Formula & Space group & Case & Method & Remark & Result \\
\hline
gaseous AlH(SiMe3) & - & name: hydrido(trimethylsilyl)aluminium & ωB97M-V without VV10//ωB97X-D3(BJ) & not checked against measurements & mean electronic polarisability at zero frequency 17.1 Å^3 \\
rearranged OH-bearing amorphous InGaZnO$_{4}$ surface at an adsorbed HCl coverage of 6.9 nm⁻² & - & reaction HCl(g) → HCl(surface, split or whole), lateral cell area of 1.16 nm² & r2SCAN+rVV10 & not checked against measurements; a rebuilt layer, which a real surface needn't reach; one patch of a glass that a learned potential made & cumulative average reaction energy up to this coverage, starting from zero -1.47 eV; average reaction energy from 5.2 per nm² to this coverage -1.27 eV \\
amorphous In-Ga-Zn-O (In:Ga:Zn = 10:1:1) & - & O atom (bonded to 3 In; 3.89 Å from the defect) at an O vacancy (charge 0; the missing O was bonded to 3 In; nearest metals In at 1.8 Å, In at 2.3 Å, In at 2.3 Å, In at 3.1 Å and In at 3.6 Å) & HSE06 on r2SCAN geometries & such values missed their lab check; a learned potential made the glass; it may ionize in a larger cell & NQCC C_Q for ¹⁷O 5.75 MHz \\
Ga$_{9}$Rh$_{2}$ & P2$_{1}$/c, #14 & at the r2SCAN equilibrium geometry, lattice constants ordered b < a < c & r2SCAN + SOC & - & ρλ (constant λ, from direction-averaged σ) 27.0 ×10⁻¹⁶ Ω m² \\
OsCl$_{2}$ + Cl⁺ + 2e⁻ channel in the electron ionization of gas-phase OsCl$_{3}$ & - & - & PBE0-D3(BJ)//ωB97X-D3(BJ) & not checked against measurements & E$_{th}$ (thermochemical, 0 K) 16.22 eV \\
diamond cubic Si & Fd$\bar{3}$m, #227 & substitutional Ir dopant (IrSi), defect charge +1, carrier-phonon scattering not included & PBEsol (partly with r2SCAN force constants) + T-matrix and Boltzmann transport & the same calculation in r2SCAN missed its lab check on dopants that give free carriers; from a small supercell, whose images affect the defect strongly & lattice thermal conductivity (LTC) with 1 × 10^17 defects/cm^3 at room temperature 130 W m-1 K-1; phonon thermal conductivity at room temperature and a defect density of 1 × 10¹⁸ cm⁻³ 122 W m-1 K-1; phonon contribution to the thermal conductivity at room temperature with 1 × 10¹⁹ defects per cm³ 95.8 W m-1 K-1; phonon thermal conductivity at room temperature and a defect density of 1 × 10²⁰ cm⁻³ 49.0 W m-1 K-1 \\
the gas-phase reaction [CuCl]2 → 2 CuCl & - & - & r2SCAN-D4//PBE0-D3(BJ) & not checked against measurements & enthalpy of dissociation at 298 K 226.5 kJ mol⁻¹ \\
bare Ru(0001) & - & triethylaluminium adsorbed on a full inhibitor layer of (dimethylamino)trimethylsilane (bound by SiMe3(NMe2) → SiC5H14N* + ½ H2; 1.9 per nm²), less one molecule per cell,, 1.57 nm² cell & r2SCAN+rVV10 & not checked against measurements & molecular adsorption energy (negative if bound) -2.51 eV \\
gaseous ReI5 & - & name: rhenium pentaiodide & ωB97X-D3(BJ) & - & zero point energy (ZPE) 0.097 eV; lowest harmonic frequency 36 cm^-1; maximum harmonic vibrational wavenumber 251 cm^-1 \\
bare monoclinic HfO2(-111) & - & Si atom (in SiH3; bonded to 3 H, and to 2 Hf of the surface) of reacted Si2H6 (split into SiH3 (on O) and SiH3 (on Hf)), coverage 0.76 per nm² & r2SCAN ΔSCF on r2SCAN+rVV10 geometries & its lab check passed, but had no case like this; other products may be lower & Si 2p3/2 XPS peak position on a binding-energy scale zeroed at the adsorbate-free surface's vacuum level and calibrated with one measured line 104.47 eV \\
polar Pca2₁ phase of ZrO$_{2}$ with 6.25 cat.% Y and 6.25 cat.% Nb & - & (001) film, -2% biaxial strain, one Zr$_{28}$Y$_{2}$Nb$_{2}$O$_{64}$ SQS & r2SCAN+rVV10 & not checked against measurements & ⟨ε^S⟩, static relative permittivity 24.3; out-of-plane static dielectric constant at fixed strain 26.9; mean electronic dielectric constant 5.11; long-axis (a) static dielectric constant, strain-clamped 20.8; static dielectric constant along b at fixed strain 25.1; ε$_{c}$ at fixed strain (static, polar axis) 26.9 \\
Lu-substituted polar orthorhombic Hf$_{0.5}$Zr$_{0.5}$O$_{2}$ with Lu on 6.25% of cation sites and 1.56% of the O sites vacant to compensate it & - & at zero stress, one Hf$_{15}$Zr$_{15}$Lu$_{2}$O$_{63}$ SQS realization, spatially uniform switching, roles of polar and spacer layers exchanged & HSE06 on r2SCAN+rVV10 geometries & - & calculated bandgap energy (at the transition state) 5.29 eV \\
CF$_{2}$ on α-quartz SiO$_{2}$(0001) with 9.7 geminal silanols per nm² & - & intact molecule, surface coverage 0.70 nm^-2 & RPA@PBEsol//r2SCAN+rVV10 & not checked against measurements; at best metastable, as a reacted form is lower in r2SCAN+rVV10 & adsorbate binding energy E$_{b}$ (more negative = stronger binding) -0.08 eV \\
(Al, Mo) co-doped anatase TiO$_{2}$ (2 Al_Ti + 1 Mo_Ti in 16 f.u.) & - & lowest-energy config. found, stress = 0, SG P$\bar{4}$m2, ideal anatase axes, a ≤ b, single domain, const. strain, T = 0 K & r2SCAN+rVV10 with PBEsol's Born charges and ε∞ & this method missed its lab check & effective dielectric constant along the b axis over a ±1 MV/cm field range 43.7; change in polarization along b on applying 1 MV/cm 3.78 μC cm⁻²; b-axis energy storage density (ESD) at 1 MV/cm 1.87 J/cm³ \\
wurtzite Al0.75Sc0.25N with La on 8.33% of the cation sites & - & (0001) film at -2% biaxial strain, one quasi-random Al32Sc12La4N48 cell, single domain & r2SCAN+rVV10 & not checked against measurements & C11 286 GPa; C12 159 GPa; C13 120 GPa; C33 261 GPa; C44 71 GPa \\
the gas-phase ion-pair formation e⁻ + SiMe3(OAc) → SiMe2(OAc)⁺ + CH3⁻ + e⁻ & - & - & B2GP-PLYP-D3(BJ)//ωB97X-D3(BJ) & not checked against measurements & E$_{th}$ (thermochemical, 0 K) 9.19 eV \\
amorphous In-Ga-Zn-O (In:Ga:Zn = 4:2:3) & - & O atom (neighbours In at 2.16 Å (which has 5 O), In at 2.27 Å (5 O), In at 2.29 Å (6 O), In at 2.38 Å (6 O); 2.02 Å from the defect) at an O vacancy (charge +2; the missing O was bonded to 3 In and 1 Ga; nearest metals In at 2.0 Å, In at 2.4 Å, In at 2.7 Å, Ga at 2.9 Å and In at 3.2 Å) & r2SCAN meta-GGA & such values missed their lab check; a learned potential made the glass & NQCC C_Q for ¹⁷O 1.47 MHz; electric field gradient asymmetry parameter 0.12 \\
ZrHfO$_{4}$ & Pc, #7 & C-C pair (CO–CO), polar orthorhombic host with alternating hafnium and zirconium (001) planes, +2 charge state, on two oxygen sites, one with 2 Hf neighbors at 2.04–2.13 Å and 1 Zr at 2.17 Å, one with 2 Hf at 2.04–2.14 Å and 1 Zr at 2.17 Å & r2SCAN meta-GGA & such values missed their lab check, which had only other elements; the frozen core may make Hf's shifts 10 to 20% too large & initial-state Hf 4f core-level shift ΔE$_{B}$ with respect to the perfect crystal for the atom at 2.1 Å from the defect centre 0.22 eV; initial-state Hf 4f core-level shift ΔE$_{B}$ with respect to the perfect crystal for the atom at 2.5 Å from the defect centre 0.43 eV; initial-state Hf 4f core-level shift ΔE$_{B}$ with respect to the perfect crystal for the atom at 3.6 Å from the defect centre 0.29 eV \\
a free-standing (010) film of 10 cation layers cut from θ (C2/m) Al2O3 & - & indexed on a 11.8 × 2.9 × 5.6 Å cell, bare & one-shot HSE06 on r2SCAN+rVV10 orbitals and geometries & not checked against measurements & specific surface energy (mean of both faces) 1.86 J/m^2; energy relative to the bulk α (corundum, R-3c) phase 417.1 meV per cation; energy of the crystal that it was cut from relative to the bulk α (corundum, R-3c) phase 45.1 meV per cation \\
Sc-substituted polar orthorhombic Hf$_{0.5}$Zr$_{0.5}$O$_{2}$ with Sc on 6.25% of cation sites and 1.56% of the O sites vacant to compensate it & - & +2% biaxially strained (001) film, disorder represented by a single Hf$_{15}$Zr$_{15}$Sc$_{2}$O$_{63}$ SQS, concerted polarization flip, polar and spacer layers exchanging roles & r2SCAN+rVV10 & not checked against measurements; the path passes a structure below both polar states & ferroelectric switching barrier 18.3 meV per formula unit \\
4H-SiC & - & In substitutional on C (InC), 4H, hexagonal C site, charge state -1 & HSE06 (partly with r2SCAN force constants) + T-matrix & not checked against measurements; the defect's scattering is probably a little low; a weak resonance can come from the cell's size; from a small supercell, whose images affect the defect strongly & phonon frequency at the scattering resonance 3.7 THz \\
gaseous SiMe(OEt) & - & name: ethoxo(methyl)silicon & binary-encounter-Bethe (BEB) theory on Hartree-Fock orbitals with an ωB97M-V threshold & not checked against measurements & total electron impact ionisation cross-section at 70 eV 13.1 Å²; total electron impact ionisation cross-section at 100 eV 12.7 Å²; total electron impact ionisation cross-section at 200 eV 9.99 Å²; total electron impact ionisation cross-section at 500 eV 5.84 Å²; total electron impact ionisation cross-section at 1000 eV 3.53 Å² \\
clean Si(001)-2×1 & - & reaction SiH2Cl2(g) → SiHCl2* + H* (dissociative adsorption) at the two atoms of one dimer (bare Ge and bare Ge), 2.36 nm² cell & transition-state theory on rev-vdW-DF2//r2SCAN+rVV10 & r2SCAN+rVV10 missed its lab check on barriers & log₁₀ of the first-order rate constant for reaction from the adsorbed state, in s⁻¹, at 800 °C 9.1; log₁₀ of the first-order rate constant for reaction from the adsorbed state, in s⁻¹, at 1000 °C 9.5 \\
reaction RuO$_{2}$Br(g) + e⁻ → RuO$_{2}$⁻(g) + Br(g) & - & - & r2SCAN-D4//ωB97X-D3(BJ) & not checked against measurements & E$_{th}$ (thermochemical, 0 K) 1.03 eV \\
CH3OH adsorbed on Al/Co-terminated CoAl(110) & - & - & rev-vdW-DF2 & this method missed its lab check & adsorption energy ΔE$_{ads}$ (exothermic negative) -0.62 eV; reaction energy to form it from the gases CH$_{4}$, H$_{2}$O and H$_{2}$ 0.56 eV \\
reaction Ni(Me-amd)* → Ni* + Me-amd* on Al/Ni-terminated NiAl(110) precovered with 12.8 Al per nm² & - & 0.94 nm² cell, Me-amd: N,N'-dimethylacetamidinate & optB88-vdW//rev-vdW-DF2 & this method puts whole depositions too far uphill & reaction energy at infinite separation of the adsorbed species -0.35 eV \\
the aqueous oxidation of the Si-Si bond of SiH(SiH3)2-SiH3 (a cluster model of silicon) by peracetic acid with HF & - & 3 further explicit waters, etchant at 1 mol/L, its parts already together, one-step oxidation & B3LYP-D4/C-PCM & this method missed its lab check & Gibbs free energy increase at 25 °C between the two points that define the ωB97M-V barrier 110.8 kJ mol⁻¹ \\
Si$_{2}$ON$_{2}$ & Cmc2$_{1}$, #36 & W interstitial (W$_{i}$) & DD-RSH-CAM & - & d$_{NN}$(W–O) at q = +4 2.02 Å; d$_{NN}$(W–O) at q = +3 2.12 Å; d$_{NN}$(W–O) at q = +2 2.17 Å; d$_{NN}$(W–N) at q = +1 2.23 Å; d$_{NN}$(W–N) at q = 0 2.19 Å; d$_{NN}$(W–N) at q = -1 2.19 Å \\
adsorbed HCl on the aluminum-terminated (001) surface of θ-phase CuAl$_{2}$ precovered by 5.5 chlorine atoms per square nanometer & - & simulation cell of 1.46 nm² in the surface plane & r2SCAN+rVV10//rev-vdW-DF2 & the same calculation in rev-vdW-DF2 missed its lab check on clean surfaces; an adsorbed state may be short-lived & adsorption energy ΔE$_{ads}$ (exothermic negative) -0.39 eV \\
amorphous In-Zn oxide (In:Zn = 5:1) & - & H on metal at an O vacancy holding two H (charge 0) & HSE06 on r2SCAN geometries & such values missed their lab check, which had only other elements; a learned potential made the glass & average absolute value of C_Q(²H) across 4 sites 0.041 MHz; smallest absolute ²H quadrupole coupling constant C_Q among 4 sites 0.026 MHz; max. absolute ²H QCC (C_Q, 4 sites) 0.054 MHz; standard deviation (1σ) of the magnitude of the ²H quadrupolar coupling constant C_Q over 4 sites 0.012 MHz \\
amorphous Si$_{3}$N$_{4}$ surface with 4.3 NH$_{2}$ and 4.3 NH groups per nm² & - & C atom (in C5HF6O2, which has no bond to the surface; bonded to O and 2 C; one of 2 alike) of reacted hexafluoroacetylacetone (enol) (split into C5HF6O2 (with no bond to the surface) and H (on N)), at a coverage of 0.86/nm² & PBEsol ΔSCF on r2SCAN+rVV10 geometries & not checked against measurements; one small patch, and a learned potential made the glass; the surface is metastable, as it has a lower form; other products may be lower; less sure, as electrons probably drifted into a level that the hole pulls down & BE(C 1s) minus that of C bonded to O and 2 C in H(hfac) gas with non-H neighbors at 1.23, 1.43 and 1.54 Å -3.27 eV \\
vacuum-separated ZrO$_{2}$ (100) slab containing 8 cation planes and constructed from the tetragonal structure (space group P42/nmc) & - & indexed with a = 3.6 Å, b = 3.6 Å, c = 5.2 Å, (2×1) surface cell, unpassivated & r2SCAN+rVV10 & not checked against measurements; the film left that phase as it relaxed, and what it became depends on the search & average net cation charge from Bader analysis in cation layer 1 from the surface, mean of both surfaces 2.61 e; average net cation charge from Bader analysis in cation layer 2 from the surface, mean of both surfaces 2.64 e; average net cation charge from Bader analysis in cation layer 3 from the surface, mean of both surfaces 2.66 e; average net cation charge from Bader analysis in cation layer 4 from the surface, mean of both surfaces 2.67 e \\